DFT results

According to PBE, YScInN3 (P3m1) has a mean electronic dielectric constant ε∞ of 9.202.
At the PBE level, a 2D sheet of ZrAsBr (remark: doubtful) shows an E_vac − E_VBM of 6.17 eV.
At the AM05 level, ordered Ge0.5Si2.5N4 (R-3m) (pressure: 6 GPa) shows an effective mass of electrons of 0.33 m_e.
At the PBEsol level, ordered Hf0.75Zr0.25 (Pmm2) shows a maximum distance from Hf to its first-shell neighbors of 3.177 Å.